Computed values

We ran transition-state theory on rev-vdW-DF2//r2SCAN+rVV10 on the reaction O-Hf(C5H5)(NMe2)2* + H2O2 → O-Hf(C5H5)(NMe2)(OOH)* + HNMe2 (co-reactant's ligand exchange; following O-H* + HfCp(NMe2)3 → O-Hf(C5H5)(NMe2)2* + HNMe2; the grafted Hf is bonded to one O of the surface) on α-cristobalite SiO2(101) surface with a single-silanol density of 4.9 nm⁻² (slab model with a 1.63 nm² lateral cell) (remark: r2SCAN+rVV10 missed its lab check on barriers; a barrierless path may exist) and found that its log10(rate/s⁻¹) per free site from the gas at 1 Torr, 100 °C is 4.9, its log10(rate/s⁻¹) per free site from the gas at 1 Torr, 200 °C is 3.9, its log10(rate/s⁻¹) per free site from the gas at 1 Torr, 300 °C is 3.3, its log10(rate/s⁻¹) per free site from the gas at 1 Torr, 400 °C is 2.8, its log k (base 10, s⁻¹) referenced to the adsorbed state, T = 100 °C is 8.0 and its log k (base 10, s⁻¹) referenced to the adsorbed state, T = 200 °C is 8.9.

We ran transition-state theory on rev-vdW-DF2//r2SCAN+rVV10 on the reaction H2S(g) → SH* + H* (dissociative adsorption; SH goes to the In atom and H to the P atom) at two bonded surface atoms (bare In and bare P) on bare (110) face of InP (simulation box cross-sectional area: 1.47 nm2) (remark: r2SCAN+rVV10 missed its lab check on barriers) and found that its log10(r/s⁻¹) per free site from the gas at 1 Torr and 400 °C is 2.4, its log10(r/s⁻¹) per free site from the gas at 1 Torr and 550 °C is 2.5, its log10(r/s⁻¹) per free site from the gas at 1 Torr and 700 °C is 2.6, its decadic logarithm of the unimolecular rate constant (s⁻¹) for reaction of the adsorbed complex at 400 °C is 7.3, its decadic logarithm of the unimolecular rate constant (s⁻¹) for reaction of the adsorbed complex at 550 °C is 8.3 and its decadic logarithm of the unimolecular rate constant (s⁻¹) for reaction of the adsorbed complex at 700 °C is 9.1.